formula	space group	case	theory	remark	γ_surf [J/m2]
tetragonal WSi2	I4/mmm	(103) surface	r²SCAN	-	2.57
PbLu2Se4	Pnma	(102) surface	r²SCAN	-	0.61
SrHfO3	Pnma	(010) surface	r²SCAN	-	1.32
Au2S3	C2	(11-1) surface, alt. termination	r²SCAN+rVV10	may be polar	0.26
Y2Ag3	I4/mmm	(110) surface	r²SCAN	-	1.05
double perovskite Ba2MgWO6	-	(210) surface	r²SCAN	-	1.25
TiRuSi	Ima2	(101) surface	r²SCAN	-	2.22
NbTe5	Cmcm	(010) surface	r²SCAN+rVV10	-	0.15
Cd2ZnSe2S	Imm2	(130) surface	r²SCAN	-	0.51
TiMnAs2	P-3m1	(01-11) surface	r²SCAN	-	1.10
YCu4In	F-43m	(211) surface	r²SCAN	-	1.59
CaNi2Zn3	P6/mmm	(10-10) surface, spin polarisation off	r²SCAN	-	1.29
LaAu2Al3	P6/mmm	(30-31) surface	r²SCAN	-	1.23
tetragonal W5Si3	-	(100) surface	r²SCAN	-	2.48
CeNi(BO3)2	R-3	(0001) surface	r²SCAN+U	-	0.96
orthorhombic LaGaO3	Pnma	(101) surface	r²SCAN	perhaps lowered by a distortion	1.41